Calculated properties

Q: What does DFT (r2SCAN) give for YScZr8N10 (P4/m)?
A: The formation energy per atom is -1.97 eV atom⁻¹.

Q: What does BEEF-vdW give for tetragonal Th4Pd15Zn (P4/mmm)?
A: The formation energy per atom is -0.84 eV atom⁻¹.

Task: estimate the DFT (r2SCAN) result for OsB (P-6m2).
Answer: computed energy band gap 0.00 eV

Q: What does DFT (PBEsol) give for the (02-21) surface plane of rhombohedral Mg2IrCu3 (R-3m)?
A: The work function is 4.26 eV.

Q: What does DFT (r2SCAN) give for orthorhombic Cu2ZnSiSe2S2 (Pmn21)?
A: The hydrogenic donor binding energy is 30.7 meV, the donor Bohr radius is 24.9 Å and the static dielectric constant for point-charge screening is 9.4.

Task: estimate the r2SCAN+rVV10 result for rhombohedral Ba4O3 (R-3m).
Answer: interlayer sliding barrier 0.67 meV/Å² and interlayer sliding barrier (at the harder gap if there are two) 0.67 meV/Å²

Q: What does DFT (r2SCAN) give for rhombohedral Al31RhO48 (R3)?
A: The formation energy per atom is -3.23 eV atom⁻¹.

Q: What does r2SCAN+rVV10 give for tetragonal BeCdGe2As4 (I-4)?
A: The mean atomic volume is 22.2 Å³ per atom.

Q: What does r2SCAN+rVV10 give for monoclinic Y4Mg3Co2 (P2/m)?
A: The elastic shear modulus is 25 GPa and the Young's modulus (Y) is 65 GPa.

Q: What does DFT (r2SCAN) give for Heusler Co2TiGa?
A: The elastic shear modulus is 110 GPa and the Young's modulus (Y) is 274 GPa.

Q: What does DFT (r2SCAN) give for CeCo2Si2 (I4/mmm)?
A: The root-mean-square band velocity at E_F is 2.65 10⁵ m/s, the plasma frequency ω_p along a is 3.28 eV, the Drude plasma frequency for E ∥ b is 3.28 eV and the ω_p,c is 3.64 eV.

Task: estimate the an optimally tuned hybrid (PBE-based, with a spin-orbit correction) result for tetragonal Zn2SiSe4 (I-4).
Answer: computed difference between the minimum direct gap and the fundamental gap with the optimally tuned hybrid functional 0.00 eV